{"formula": "monoclinic In₃AsSe₃", "sg": "Cm, No. 8", "xc": "DFT (r2SCAN)", "ε∞ (r2SCAN)": 7.97}
{"formula": "triclinic SnHgF₆", "sg": "P1̄, No. 2", "xc": "DFT (r2SCAN)", "ε∞ (r2SCAN)": 2.73}
{"formula": "monoclinic aluminium orthovanadate", "sg": "P2/c, No. 13", "xc": "DFT (r2SCAN)", "ε∞ (r2SCAN)": 6.27}
{"formula": "Be6PN3", "sg": "Ia-3", "xc": "DFT (r2SCAN)", "ε∞ (r2SCAN)": 6.04}